Simulation summary

La3GaGe3 (No. 44) by r2SCAN meta-GGA -> mean atomic volume 25.6 Å3/atom